The etch step (*O)2SiF2 + HF(g) → (*O)SiF3 + *OH (HF breaking the Si-O back bond, with a neighbouring group of the surface as the proton's relay; once the site has reacted with 1 HF) on OH-covered amorphous SiO2 (4.1 nm⁻²) (one Si at the site coordinated before the step to F at 1.57 and 1.58 Å and O at 1.59 and 1.61 Å, 1.45 nm² simulation cell) was studied in r²SCAN+rVV10 (remark: one patch of a glass that a learned potential made; one site of one small amorphous model; the surface is metastable, as it has a lower form), where its zero-point correction to the activation barrier from the adsorbed state equals -0.08 eV, its ZPE correction to E_TS (referenced to separated reactants) equals 0.01 eV, its ZPVE correction to the adsorption energy before reaction equals 0.09 eV and its change in zero-point energy from the separated reactants to the product equals 0.09 eV.
Within r²SCAN+rVV10, the reaction SiHCl3(g) → SiCl3* + H* (dissociative adsorption) at two neighbouring atoms of a step's edge (bare Si and bare Si) on otherwise H-covered Si(001)-2×1 with unrebonded SB steps (4.73 nm² cell) (remark: its electronic state is in doubt) is found to have a zero-point energy correction to the activation energy from the adsorbed state of -0.08 eV and a zero-point vibrational energy (ZPVE) correction to the TS energy, relative to the separated reactants of -0.07 eV.
The reaction Si3H8(g) + H* → SiH3* + Si2H6(g) (exchange with a surface group; the molecule's Si atom gives one of its own H atoms to the leaving group, and takes the surface's) at a surface Ge atom next to Ge on H-covered Si(001)-2×1 (2.36 nm² cell) was studied in r²SCAN+rVV10, where its zero-point energy correction to the activation energy from the adsorbed state equals -0.08 eV, its zero-point vibrational energy (ZPVE) correction to the TS energy, relative to the separated reactants equals -0.04 eV, its change in zero-point energy on adsorption, before reaction equals 0.03 eV and its ZPE correction to the reaction energy, separated reactants → separated products equals 0.00 eV.
The etch step (*N)2(*NH)Si(OH) + HCOOH(g) → (*N)(*NH)Si(OCHO)(OH) + *NH (HCOOH breaking the Si-N back bond (to *N)) on (0001) surface of β-Si3N4 terminated by NH2 (6.0 nm⁻²) and NH (6.0 nm⁻²) (computational cell spanning 1.50 nm² in the surface plane) was studied in r²SCAN+rVV10, where its ZPE correction to the activation energy from the adsorbed state equals -0.02 eV, its zero-point vibrational energy (ZPVE) contribution to the transition state energy relative to isolated reactants equals 0.00 eV, its change in zero-point energy upon adsorption, before reaction equals 0.02 eV and its zero-point vibrational energy (ZPVE) contribution to the reaction energy from isolated reactants to product equals 0.03 eV.